{"formula": "monoclinic calcium disulphide", "sg": "C2/c, no. 15", "xc": "AFQMC", "cohesion energy [eV/atom]": 4.173}